Calculated properties

We ran HSE12s on intermetallic Fe4Co5 [I4/mmm, No. 139] and found that its density of states within about 0.2 eV of the Fermi level is 0.267 states/eV per atom, its spin polarisation near the Fermi level is -13.40 % and its largest spin moment on one atom is 3.449 μB.

When intermetallic Mn3Pt2PdNi6 [Pmm2, No. 25] is calculated with r2SCAN meta-GGA, the magnetic moment is 1.34 μB/atom.

We ran MACE-MPA-0 (machine-learned potential) on TiSi2C3 [P3m1, No. 156] (at a pressure of 6 GPa) and found that its volume is 11.1 Å³/atom.

When ordered In0.4Ga0.6N [Cm, No. 8] is calculated with PET-OMat-S (machine-learned potential), the elastic Debye temperature is 496.8 K.

We ran LDA (VWN) on Nb2RuPt3Si4 (niobium ruthenium platinum silicide) [P-4m2, No. 115] (at a pressure of 15 GPa) and found that its density of states within about 0.2 eV of the Fermi level is 0.524 states/eV per atom.

We ran r2SCAN meta-GGA on Zr2TaS6 (zirconium tantalum sulfide) [C2/m, No. 12] (remark: doubtful: it includes the strain energy of another functional's geometry) and found that its formation energy is -1.58 eV/atom.

We ran HSE06 hybrid DFT on intermetallic LaZr2Pb [Cmcm, No. 63] and found that its volume is 28.6 Å³/atom.

We ran r2SCAN meta-GGA on intermetallic CuCo2Al3 [I4/mmm, No. 139] and found that its elastic constant C33 is 243.4 GPa, its elastic constant C44 is 141.3 GPa, its Poisson's ratio (Hill average) is 0.268, its longitudinal speed of sound in a polycrystal is 7.031 km/s, its transverse speed of sound in a polycrystal is 3.961 km/s and its elastic Debye temperature is 576.6 K.